Simulation summary

- SiO2/4H-SiC(0001) interface with V on the Si site, sheet concentration of 1.74×10¹⁴ atoms/cm²: HSE (remark: energies inside the oxide are probably several eV too high; an idealized interface; this method failed its lab check) substitutional site energy on the Si site in the interior of 4H-SiC, relative to the main interface site 0.84 eV, E(Si site, 1st atomic layer of 4H-SiC) − E(main interface site) 0.00 eV, relative energy (Si site in bulk-like SiO2 vs. main interface site) 0.69 eV